Calculations on substitutional antimony on the lead site in B1 PbS with r2SCAN+rVV10 yield a Bader charge of the Sb atom in charge state +1 of 1.27 e.